* SeTe₃Zn₄ in No. 25, neutral Te vacancy (site 1 of 2), 32-atom cell, from the pure elements: r2SCAN+D3(BJ)+SOC (remark: doubtful: it includes the strain energy of another functional's geometry) E_form 3.61 eV
* Au₂CuTa in No. 123, neutral Ta-on-Cu antisite, 32-atom cell, from the pure elements: MACE-MPA-0 (machine-learned potential) E_form 1.12 eV
* Si4C in C2, neutral Si vacancy (site 2 of 5), 40-atom cell, Si-rich: LDA (remark: doubtful: it includes the strain energy of another functional's geometry) E_form 3.17 eV
* HfGeSiN4 in I212121, neutral Ge vacancy, 28-atom cell, from the pure elements: HSE06 (remark: doubtful: it includes the strain energy of another functional's geometry) E_form 6.12 eV
* CoPd6Zn in P4/mmm, neutral Zn vacancy, 32-atom cell, from the pure elements: r2SCAN E_form 2.47 eV
* LaMg₃Rh₈ in No. 8, neutral Rh vacancy (site 2 of 4), 36-atom cell, from the pure elements: HSE06 (remark: doubtful: it includes the strain energy of another functional's geometry) E_form 1.40 eV
* MoO₆Sc₂ in No. 136, neutral Mo vacancy, 36-atom cell, from the pure elements: HSE06 (remark: doubtful: it includes the strain energy of another functional's geometry) E_form 13.66 eV
* CGe₄Si₄Sn in No. 119, neutral Sn self-interstitial, 50-atom cell, from the pure elements: r2SCAN E_form 4.43 eV
* Ta2NbWRu2 in Cmmm, neutral Ta vacancy, 24-atom cell, from the pure elements: r2SCAN E_form 2.66 eV
* La2ScRh4P3 in P-4m2, neutral La interstitial, 30-atom cell, from the pure elements: r2SCAN+D3(BJ) E_form 4.77 eV
* Fe₄Ni₃ in No. 2, neutral Fe vacancy (site 1 of 5), 28-atom cell, Fe-rich: PBEsol E_form 1.81 eV
* Al₂GaP₃ in No. 186, neutral P vacancy (next to 3 Al and 1 Ga), 36-atom cell, from the pure elements: HSE06 (remark: doubtful: it includes the strain energy of another functional's geometry) E_form 4.59 eV
* Ge3Si in P3, neutral Si vacancy (site 1 of 3), 72-atom cell, Ge-rich: AM05 (remark: doubtful: it includes the strain energy of another functional's geometry) E_form 2.26 eV
* Sc3In5 in Cmmm, neutral In vacancy (site 2 of 3), 32-atom cell, In-rich: HSE06 (remark: doubtful: it includes the strain energy of another functional's geometry) E_form 1.63 eV
* AsS₂SeSn₄ in No. 10, neutral S-on-As antisite, 32-atom cell, from the pure elements: PBEsol E_form -0.98 eV
* AsNb₈P₇ in No. 38, neutral Nb self-interstitial, 32-atom cell, from the pure elements: r2SCAN+SOC (remark: doubtful: it includes the strain energy of another functional's geometry) E_form 5.99 eV
* MgPb3Sn2Se6 in P3m1, neutral Mg-on-Sn antisite (site 1 of 2), 36-atom cell, from the pure elements: r2SCAN E_form -1.86 eV
* HfN₅Ti₃Zr in No. 107, neutral Ti vacancy (site 1 of 3), 50-atom cell, from the pure elements: PET-OMAD-S (machine-learned potential) E_form 2.76 eV
* Ge₃Sn in No. 63, neutral Ge vacancy (next to 2 Ge and 2 Sn), 32-atom cell, Ge-rich: r2SCAN E_form 2.02 eV
* Al₃NP₂ in No. 156, neutral P-on-Al antisite (site 1 of 6), 48-atom cell, from the pure elements: r2SCAN E_form 2.63 eV
* AlAs₈Ga₇ in No. 8, neutral As-on-Ga antisite (site 3 of 7), 48-atom cell, from the pure elements: PBEsol E_form 2.09 eV
* W3Mo5 in Im-3m, neutral C interstitial, 32-atom cell, W-rich: HSE06 (remark: doubtful: it includes the strain energy of another functional's geometry) E_form 1.82 eV
* Mn2GeI6 in P-31m, neutral Cu interstitial, 27-atom cell, from the pure elements: MACE-MPA-0 (machine-learned potential) (remark: not the ground state; doubtful: it includes the strain energy of another functional's geometry) E_form 1.46 eV
* Sr6AgIn in C2/m, neutral In interstitial, 32-atom cell, from the pure elements: optB88-vdW (remark: doubtful: it includes the strain energy of another functional's geometry) E_form -0.74 eV